DFT results

compound  symmetry  method  remark  formation energy per atom [eV per atom]
tetragonal RbMnTe2  I-4m2, tetragonal  HSE06  doubtful: it includes the strain energy of another functional's geometry  -0.66